Q: What does LAK on r2SCAN geometries give for a Ga atom (bonded to 4 O at 1.84 to 1.89 Å) in amorphous In-Ga oxide (In:Ga = 2:1) (defect-free, quenched sample 3) (remark: such values missed their lab check; a learned potential made the glass)?
A: The quadrupole coupling C_Q of ⁷¹Ga is -10.1 MHz.

Task: estimate the PBEsol on rescaled r2SCAN geometries result for the S–vacancy complex in platinum (Fm-3m, no. 225) (S in 8-fold Pt coordination) (remark: not checked against measurements; run without spin, though r2SCAN would give the crystal moments; the small cell strains the interstitial, raising its energy).
Answer: binding energy of interstitial S to the vacancy (positive if they attract, without zero-point energy) 2.50 eV and binding energy of interstitial S to the vacancy (positive if they attract, with zero-point energy from r2SCAN) 2.53 eV

Task: estimate the r2SCAN+rVV10//rev-vdW-DF2 result for N2H4* decomposition to 2 NH2* on the (321) surface of molybdenum already carrying 2.4 cyclopentadienyl (Cp) groups per square nanometer (A = 1.67 nm²) (remark: the same calculation in rev-vdW-DF2 missed its lab check on clean surfaces' barriers; the layer has a lower arrangement that the search missed).
Answer: activation barrier from the adsorbed reactant 0.47 eV

Q: What does HSE06-D3(BJ)//r2SCAN+rVV10 with a ωB97M-V cluster correction give for the etch step (*O)3SiH + HF(g) + H2O(g) → (*O)2SiHF + *OH + H2O(g) (HF breaking the Si-O back bond, with H2O as the proton's relay) on (101) α-cristobalite SiO2 bearing 4.9 Si-H bonds per nm² (in-plane cell area of 1.63 nm²) (remark: not checked against measurements)?
A: The co-adsorption energy of both molecules before reaction (negative if bound) is -0.74 eV, the reaction energy (from the separated reactants to the separated products) is 0.09 eV and the reaction energy (from the separated reactants to the adsorbed products, before desorption) is -0.38 eV.

Q: What does r2SCAN+rVV10 on r2SCAN geometries give for cleavage through a sheet of Ru on Cu sites in the (111) plane of Cu (Fm-3m) (18.09 Ru per nm² or 1 per primitive cell of the plane, neutral cell, cut between atomic planes 2.06 Å apart) (remark: the same calculation in r2SCAN missed its lab check)?
A: The change in the relaxed work of separation per Ru atom (its segregation energy from the crystal to the new surface, negative if it embrittles) is 0.21 eV and the relative change in the relaxed work of separation (from the pure crystal's) is 16.0 %.

Q: What does LAK with a full core hole on r2SCAN geometries give for the O atom (of those within 4 Å) whose 1s level changes most at an O vacancy (charge +2) in low-density a-InGaZnO4 model with ρ = 5.24 g·cm⁻³ (remark: such values missed their lab check; a learned potential made the glass; some sites aren't minima in HSE06; most sites include a lasting rearrangement of the glass)?
A: The shift of the centroid of the O K-edge absorption (relative to the same atom without the defect, mean over the 3 sites where it's bonded to 2 In, 1 Ga and 1 Zn) is -0.27 eV, the shift of the centroid of the O K-edge absorption (relative to the same atom without the defect, mean over the 4 sites where it's bonded to 2 In and 1 Zn) is -0.17 eV, the shift of the centroid of the O K-edge absorption (relative to the same atom without the defect, mean over the 3 sites where it's bonded to 2 In and 2 Zn) is -0.16 eV and the shift of the centroid of the O K-edge absorption (relative to the same atom without the defect, mean over the 5 sites where it's bonded to 1 In, 1 Ga and 1 Zn) is -0.19 eV.

Q: What does DFT (r2SCAN) give for an In atom (bonded to 6 O; 2.69 Å from the defect) at interstitial H (charge +1; as a hydroxyl; nearest metals Zn at 2.5 Å, Zn at 2.5 Å, Zn at 2.6 Å, In at 2.7 Å and In at 3.2 Å) in amorphous mixed oxide of indium, gallium and zinc in the atomic proportions 2:1:3 (remark: such values missed their lab check, which had only other elements; a learned potential made the glass; includes a lasting rearrangement of the glass)?
A: The quadrupole coupling C_Q of ¹¹⁵In is 292 MHz and the field-gradient asymmetry η is 0.32.

Q: What does r2SCAN+rVV10 + transition-state theory with a kT/h prefactor give for a Ga DB backed by three N atoms near the interface of SiO2 with the polar faces of Al0.25Ga0.75N (0.6 Å into the Al0.25Ga0.75N from interface 1, the metal face, (0001), of Al0.25Ga0.75N against SiO2, total charge 0, reaction: among the atoms of Ga• + NH3, a step that breaks N-H and forms Ga-H) (remark: one path at one site in one model; a more direct path may be much lower; not checked against measurements)?
A: The log10 of the zero-point-corrected forward rate per second (at 125 °C) is -1.5 and the log10 of the zero-point-corrected forward rate per second (at 400 °C) is 4.6.